Compound & Space group & Case & Method & Remark & Result \\
\hline
Ru(0001)-p(2×2)-O (θ = 1/4, hcp sites) & - & Cl atom (bonded to Si; one of 2 alike) of intact adsorbed Si(nPr)Cl3, areal coverage of 0.99 per square nanometer & r2SCAN on r2SCAN+rVV10 geometries & at best metastable, as a reacted form is lower & Bader effective charge of chlorine in the ground state -0.74 e; spread of the Cl 2p3/2 initial-state shifts across like atoms (highest minus lowest) 0.06 eV \\
hydroxylated m-HfO2(-111) slab with 2.3 singly coordinated and 2.3 bridge-bonded OH groups per nm² of surface & - & Cl atom (bonded to Si) of intact adsorbed SiCl4, areal coverage of 0.76 per square nanometer & r2SCAN on r2SCAN+rVV10 geometries & at best metastable, as a reacted form is lower & Bader effective charge of chlorine in the ground state -0.72 e; Bader charge of Cl with the core hole (hole charge included) 0.04 e; Bader electron gain ΔN of the adsorbate in response to core ionization (overestimates the transferred charge) 0.14 \\
clean Rh(111) & - & Cl atom (bonded to Zr, and to Rh of the surface; one of 4 alike) of intact adsorbed ZrCl4, areal coverage of 1.01 per square nanometer & r2SCAN on r2SCAN+rVV10 geometries & - & Bader effective charge of chlorine in the ground state -0.56 e; Bader charge of Cl with the core hole (hole charge included) -0.03 e; Bader electron gain ΔN of the adsorbate in response to core ionization (overestimates the transferred charge) 0.63; spread of the Cl 2p3/2 initial-state shifts across like atoms (highest minus lowest) 0.17 eV \\
p(2×2)-O/Ir(111) (0.25 ML, fcc hollow) & - & Cl atom (bonded to Zr; one of 2 alike) of intact adsorbed ZrCl4, areal coverage of 0.98 per square nanometer & r2SCAN on r2SCAN+rVV10 geometries & - & Bader effective charge of chlorine in the ground state -0.59 e; Bader charge of Cl with the core hole (hole charge included) 0.04 e; Bader electron gain ΔN of the adsorbate in response to core ionization (overestimates the transferred charge) 0.53; spread of the Cl 2p3/2 initial-state shifts across like atoms (highest minus lowest) 0.07 eV \\
Si(100)-(2×1), with one H on each dimer atom & - & Cl atom (bonded to Al; one of 3 alike) of intact adsorbed AlCl3, coverage 0.85 per nm² & r2SCAN on r2SCAN+rVV10 geometries & - & Bader effective charge of chlorine in the ground state -0.80 e; Bader charge of Cl with the core hole (hole charge included) -0.01 e; Bader electron gain ΔN of the adsorbate in response to core ionization (overestimates the transferred charge) 0.13; spread of the Cl 2p3/2 initial-state shifts across like atoms (highest minus lowest) 0.20 eV \\
α-cristobalite SiO2(101) surface with 4.9 single silanol groups per nm² & - & Cl atom (in ClF2; bonded to 2 F, and to O of the surface) of reacted ClF3 (split into ClF2HO (with OH from the slab, with no bond to the surface) and F (on Si)), areal coverage of 0.61 per square nanometer & r2SCAN on r2SCAN+rVV10 geometries & other products may be lower & Bader effective charge of chlorine in the ground state 1.19 e \\
clean NiSi(010) surface (indexed in Pnma with b as the shortest axis) & - & Cl atom (bonded to Si of the surface) of reacted GaCl3 (split into Cl2Ga (on Ni and Si) and Cl (on Si)), areal coverage of 0.89 per square nanometer & r2SCAN on r2SCAN+rVV10 geometries & the thin slab distorts; the surface is metastable, as it has a lower form; other products may be lower & Bader effective charge of chlorine in the ground state -0.75 e; Bader charge of Cl with the core hole (hole charge included) -0.07 e; Bader electron gain ΔN of the adsorbate in response to core ionization (overestimates the transferred charge) 0.41 \\
Cu & No. 225 & Cl_Cu at the ISF on the (111) plane & DFT (r2SCAN) & - & chlorine Bader net charge at the nearest site to the fault plane -0.60 e; nearest-neighbour distance of Cl at the site closest to the fault plane 2.564 angstrom; Q_Bader(Cl), far from the fault -0.61 e; shortest interatomic distance to Cl at a site far from the fault 2.598 angstrom; relaxation volume far from the fault 8.6 Å^3 \\
OH-terminated amorphous InGaZnO4 (6.9 OH nm⁻²) & - & Cl atom (bonded to Si, and to Zn of the surface) of intact adsorbed Si2Cl6, areal coverage of 0.86 per square nanometer & r2SCAN on r2SCAN+rVV10 geometries & one small patch, and a learned potential made the glass; the surface is metastable, as it has a lower form; at best metastable, as a reacted form is lower; a bond of the surface opens & Bader effective charge of chlorine in the ground state -0.72 e; Bader charge of Cl with the core hole (hole charge included) -0.01 e; Bader electron gain ΔN of the adsorbate in response to core ionization (overestimates the transferred charge) 0.20 \\
pristine CoSi2(111) terminated by a complete Si–Co–Si triple layer & - & Cl atom (in CH3Cl2Si; bonded to Si) of reacted SiMeCl3 (split into CH3Cl2Si (on Co and Si) and Cl (on Co and Si)), areal coverage of 0.91 per square nanometer & r2SCAN on r2SCAN+rVV10 geometries & other products may be lower & Bader effective charge of chlorine in the ground state -0.75 e; Bader charge of Cl with the core hole (hole charge included) -0.06 e; Bader electron gain ΔN of the adsorbate in response to core ionization (overestimates the transferred charge) 0.57 \\
a-Si3N4 with 4.3 NH2 sites and 4.3 NH sites per nm² of surface & - & Cl atom (bonded to Al; accepting 2 H bonds from N) of intact adsorbed AlMe2Cl, areal coverage of 0.86 per square nanometer & r2SCAN on r2SCAN+rVV10 geometries & one small patch, and a learned potential made the glass; the surface is metastable, as it has a lower form & Bader effective charge of chlorine in the ground state -0.84 e; Bader charge of Cl with the core hole (hole charge included) -0.02 e; Bader electron gain ΔN of the adsorbate in response to core ionization (overestimates the transferred charge) 0.11 \\
clean Mo(110) & - & Cl atom (in Cl3Ta; bonded to Ta, and to 2 Mo of the surface) of reacted TaCl5 (split into Cl3Ta (on Mo) and 2 × Cl (on Mo)), areal coverage of 0.89 per square nanometer & r2SCAN on r2SCAN+rVV10 geometries & other products may be lower & Bader effective charge of chlorine in the ground state -0.64 e; Bader charge of Cl with the core hole (hole charge included) -0.11 e; Bader electron gain ΔN of the adsorbate in response to core ionization (overestimates the transferred charge) 0.67 \\
clean Al(111) & - & Cl atom (in Cl2MoO; bonded to Mo, and to Al of the surface) of the adsorbed product of the step MoO2Cl2 → MoOCl2* + O*, areal coverage of 0.91 per square nanometer & r2SCAN on r2SCAN+rVV10 geometries & the product may have lower forms & Bader effective charge of chlorine in the ground state -0.75 e; Bader charge of Cl with the core hole (hole charge included) -0.12 e; Bader electron gain ΔN of the adsorbate in response to core ionization (overestimates the transferred charge) 0.58 \\
clean Co(0001) & - & Cl atom (bonded to Hf, and to Co of the surface; one of 2 alike) of intact adsorbed HfCl4, areal coverage of 1.19 per square nanometer & r2SCAN on r2SCAN+rVV10 geometries & - & Bader effective charge of chlorine in the ground state -0.64 e; Bader charge of Cl with the core hole (hole charge included) -0.03 e; Bader electron gain ΔN of the adsorbate in response to core ionization (overestimates the transferred charge) 0.61 \\
bare a-Al2O3 & - & Cl atom (bonded to Hf; Cl-Hf 2.36 Å) of intact adsorbed HfCl4, areal coverage of 0.90 per square nanometer & r2SCAN on r2SCAN+rVV10 geometries & one small patch, and a learned potential made the glass; at best metastable, as a reacted form is lower & Bader effective charge of chlorine in the ground state -0.61 e; Bader charge of Cl with the core hole (hole charge included) 0.08 e; Bader electron gain ΔN of the adsorbate in response to core ionization (overestimates the transferred charge) 0.14 \\
TiN(111) covered by 2/3 ML O + 1/3 ML OH, both on the N sites that continue the bulk lattice & - & Cl atom (bonded to Al; accepting an H bond from O; one of 3 alike) of intact adsorbed AlCl3, areal coverage of 1.08 per square nanometer & r2SCAN on r2SCAN+rVV10 geometries & an idealized termination & Bader effective charge of chlorine in the ground state -0.77 e; Bader charge of Cl with the core hole (hole charge included) 0.00 e; Bader electron gain ΔN of the adsorbate in response to core ionization (overestimates the transferred charge) 0.24 \\
bare (110) face of NiAl & - & Cl atom (bonded to Al and 2 Ni of the surface) of reacted GaCl3 (split into Cl2Ga (on Al and Ni) and Cl (on Al and Ni)), areal coverage of 1.08 per square nanometer & r2SCAN on r2SCAN+rVV10 geometries & other products may be lower & Bader effective charge of chlorine in the ground state -0.71 e; Bader charge of Cl with the core hole (hole charge included) -0.14 e; Bader electron gain ΔN of the adsorbate in response to core ionization (overestimates the transferred charge) 0.49 \\
clean monoclinic ZrO2(-111) surface & - & Cl atom (bonded to Hf, and to Zr of the surface; one of 2 alike) of intact adsorbed HfCl4, areal coverage of 0.75 per square nanometer & r2SCAN on r2SCAN+rVV10 geometries & partly dissociated, with a bond stretched by over 18% & Bader effective charge of chlorine in the ground state -0.69 e; Bader charge of Cl with the core hole (hole charge included) 0.04 e; Bader electron gain ΔN of the adsorbate in response to core ionization (overestimates the transferred charge) 0.22; spread of the Cl 2p3/2 initial-state shifts across like atoms (highest minus lowest) 0.33 eV \\
Ni3Al & No. 221 & Cl interstitial, another low site, Cl next to 6 Ni, host Ni displaced off the lattice sites, 1.21 Å from the nearest ideal Ni site & DFT (r2SCAN) & run without spin, though r2SCAN would give the crystal moments & net Bader charge of chlorine -0.72 e; Bader atomic volume of chlorine 12.2 Å^3 \\